Computed values

Calculations on TiV2TaC4 (R3m) with SOGGA11 yield a calculated band-gap energy of 0.00 eV.
Calculations on SnPdY (P-62m) (at the lattice parameters of LaPdSn) with PBEsol+U+SOC yield a calculated band-gap energy of 0.00 eV.